DFT results

We ran r2SCAN meta-GGA on Si3Ge7 in I-4m2 (uniaxial strain ε = +1.6% along [100]) and found that its strain energy is 2.428 meV atom⁻¹ and its longitudinal stress in uniaxial tension (+) or compression (−) is 2.295 GPa. When bismuth telluride (Bi8Te3) in R-3m (under uniaxial strain of -3% in the [0001] direction, other dimensions fixed) is calculated with SevenNet-0+D3(BJ) (machine-learned potential), the strain energy is 4.903 meV atom⁻¹ and the longitudinal stress in uniaxial tension (+) or compression (−) is -1.632 GPa. We ran MEAM (force field) on the Mn-Fe-Co-Ni compound MnFeCo3Ni3 in Cccm ((001)-plane biaxial strain: +2%, cell clamped out of plane) and found that its strain energy is 11.54 meV atom⁻¹ and its mean biaxial stress (tension positive) is 7.834 GPa. We ran GFN1-xTB (tight binding) on Al5InP2As4 in P3m1 ((0001)-plane biaxial strain: -1.5%, cell clamped out of plane) and found that its strain energy is 4.714 meV atom⁻¹ and its mean biaxial stress (tension positive) is -2.395 GPa. When zinc-blende GaN in F-43m (+1.6% uniaxial strain along [110], other dimensions held) is calculated with PET-OMat-S+D3(BJ) (machine-learned potential), the strain energy is 3.178 meV atom⁻¹ and the longitudinal stress in uniaxial tension (+) or compression (−) is 5.415 GPa. When the Pt-Ag-Sn compound Pt4Ag3Sn in I4/mmm (biaxially strained by +2.4% in the (110) plane) is calculated with DFT (PBEsol), the strain energy is 14.70 meV atom⁻¹ and the mean biaxial stress (tension positive) is 5.975 GPa. We ran DFT (PBEsol) on calcium iridium arsenide (Ca2Ir3As4) in P4mm (uniaxial strain ε = -0.75% along [001]) and found that its strain energy is 0.353 meV atom⁻¹ and its longitudinal stress in uniaxial tension (+) or compression (−) is -0.813 GPa. When NaSbS2 in C2/m (biaxially strained by -1.5% in the (001) plane) is calculated with DFT (PBEsol) (remark: doubtful), the strain energy is 3.760 meV atom⁻¹. We ran MACE-MPA-0 (machine-learned potential) on Sn2Pb2SeS3 in Cmmm (uniaxial strain ε = +1% along [001]) and found that its strain energy is 0.376 meV atom⁻¹ and its longitudinal stress in uniaxial tension (+) or compression (−) is 0.446 GPa. We ran PET-OMat-S (machine-learned potential) on Tl2AsBi in I-42d (biaxially strained by -1.2% in the (110) plane) and found that its strain energy is 1.917 meV atom⁻¹ and its mean biaxial stress (tension positive) is -0.704 GPa. When tin lead silicide (Sn5Pb3Si2) in Imm2 (biaxially strained by -3% in the (010) plane) is calculated with r2SCAN meta-GGA (remark: doubtful), the strain energy is 14.93 meV atom⁻¹. When SbGaO2Se in P4mm (biaxially strained by -1.5% in the (001) plane) is calculated with MACE-MPA-0 (machine-learned potential), the strain energy is 4.543 meV atom⁻¹ and the mean biaxial stress (tension positive) is -2.872 GPa. When the Cu-Al-In compound Cu10AlIn in P-62m (biaxially strained by -1% in the (0001) plane) is calculated with PET-OMat-S (machine-learned potential), the strain energy is 1.904 meV atom⁻¹ and the mean biaxial stress (tension positive) is -2.447 GPa. We ran PET-OMat-S (machine-learned potential) on famatinite-type GaIn3As4 (under uniaxial strain of +3% in the [001] direction, other dimensions fixed) and found that its strain energy is 5.918 meV atom⁻¹ and its longitudinal stress in uniaxial tension (+) or compression (−) is 2.203 GPa. We ran PET-MAD-S 1.6 (machine-learned potential) on indium carbide (In4C3) in R-3m (under uniaxial strain of +4.5% in the [11-20] direction, other dimensions fixed) and found that its strain energy is 19.77 meV atom⁻¹ and its longitudinal stress in uniaxial tension (+) or compression (−) is 7.907 GPa. We ran r2SCAN meta-GGA on In3PAsSb in Pm ((001)-plane biaxial strain: +2%, cell clamped out of plane) and found that its strain energy is 9.248 meV atom⁻¹ and its mean biaxial stress (tension positive) is 2.408 GPa. We ran DFT (PBEsol) on AlGa3As3Sb in R3m (biaxially strained by -2.4% in the (0001) plane) and found that its strain energy is 13.61 meV atom⁻¹ and its mean biaxial stress (tension positive) is -3.798 GPa. When Cs2UO2Cl4 in C2/m (+1.5% biaxial strain in the (010) plane) is calculated with r2SCAN meta-GGA, the strain energy is 1.034 meV atom⁻¹ and the mean biaxial stress (tension positive) is 0.371 GPa. When SrSb4O6Br2 in I4/mmm (biaxially strained by -0.75% in the (001) plane) is calculated with r2SCAN+D3(BJ)-ATM, the strain energy is 1.237 meV atom⁻¹ and the mean biaxial stress (tension positive) is -1.483 GPa. We ran SevenNet-0 (machine-learned potential) on niobium vanadium ruthenium silicide (NbVRu3Si2) in R3m (biaxially strained by +2% in the (0001) plane) and found that its strain energy is 8.242 meV atom⁻¹ and its mean biaxial stress (tension positive) is 3.902 GPa. We ran r2SCAN meta-GGA on Al3InSb3As in P3m1 (biaxially strained by +1% in the (11-20) plane) and found that its strain energy is 2.090 meV atom⁻¹ and its mean biaxial stress (tension positive) is 1.139 GPa. We ran EAM (force field) on Cr3Si-type AlMo3 (biaxially strained by +0.75% in the (111) plane) and found that its strain energy is 1.926 meV atom⁻¹ and its mean biaxial stress (tension positive) is 2.496 GPa. When Pb4STe3 in R-3m (biaxially strained by +1.5% in the (0001) plane) is calculated with PET-MAD-S 1.6 (machine-learned potential), the strain energy is 2.458 meV atom⁻¹ and the mean biaxial stress (tension positive) is 0.775 GPa. We ran rev-vdW-DF2 on MoW2S2Se2Te2 in P3m1 (biaxially strained by +1.5% in the (0001) plane) and found that its strain energy is 6.118 meV atom⁻¹ and its mean biaxial stress (tension positive) is 3.023 GPa. We ran r2SCAN meta-GGA on Zn4HgS3Se2 in Imm2 (biaxially strained by +1.2% in the (100) plane) and found that its strain energy is 2.342 meV atom⁻¹ and its mean biaxial stress (tension positive) is 1.491 GPa. We ran SevenNet-l3i5 (machine-learned potential) on wurtzstannite SnZnCu2S4 (biaxially strained by +2.4% in the (010) plane) and found that its strain energy is 7.631 meV atom⁻¹ and its mean biaxial stress (tension positive) is 2.470 GPa. We ran GAM on Al6C3N2 in R-3m (under uniaxial strain of +1% in the [1-100] direction, other dimensions fixed) and found that its strain energy is 0.820 meV atom⁻¹ and its longitudinal stress in uniaxial tension (+) or compression (−) is 2.666 GPa. When RbSmO2 in R-3m (+0.75% uniaxial strain along [0001]) is calculated with MACE-MPA-0 (machine-learned potential), the strain energy is 0.351 meV atom⁻¹ and the longitudinal stress in uniaxial tension (+) or compression (−) is 0.803 GPa. When the Ni-In compound NiIn5 in I4/mcm (biaxially strained by +1.5% in the (001) plane) is calculated with PET-OMat-S (machine-learned potential), the strain energy is 1.826 meV atom⁻¹ and the mean biaxial stress (tension positive) is 0.834 GPa. When C6Cl4O2 in P21/c (+4.5% biaxial strain in the (001) plane) is calculated with r2SCAN+D3(BJ), the strain energy is 2.342 meV atom⁻¹ and the mean biaxial stress (tension positive) is 0.429 GPa. We ran MACE-MPA-0 (machine-learned potential) on In4AsPSb2 in I-4 (under +2.25% shear between [001] and [110]) and found that its strain energy is 1.342 meV atom⁻¹ and its stress in shear is 0.602 GPa. We ran PET-OMat-S (machine-learned potential) on Y4Zn3Ga in R-3m (+3.6% uniaxial strain along [1-100], other dimensions held) and found that its strain energy is 9.500 meV atom⁻¹ and its longitudinal stress in uniaxial tension (+) or compression (−) is 3.533 GPa.